Simulation summary

## Si(100)-(2×1):Cl with one Cl on each dimer atom, etch step (*Ge)SiCl3 + Cl(g) → *Ge• + SiCl4(g) (Cl• breaking the last Si-Ge back bond, from the Si side; once the site has reacted with 2 Cl2; Ge in place of two of the site's Si neighbours), 1.18 nm² cell
transition-state theory on HSE06-D3(BJ)//r2SCAN+rVV10 with a CCSD(T) cluster correction results
remark: this method missed its lab check on barriers; includes the strain of a crowded layer; semilocal DFT tends to lower or remove radicals' barriers; without the halogen atom's spin-orbit coupling
log10 of the rate per empty site in s⁻¹ for gas-phase reactant at 1 Torr crossing the barrier at 25 °C: -3.5
log10 of the rate per empty site in s⁻¹ for gas-phase reactant at 1 Torr crossing the barrier at 250 °C: 0.0
log10 of the rate per empty site in s⁻¹ for gas-phase reactant at 1 Torr crossing the barrier at 600 °C: 1.9